First-principles data

1. YTm$_{3}$O$_{6}$ in No. 73: DFT-HSE06 (remark: 4f moments left out) magnetic moment per atom 0.00 μ_B/atom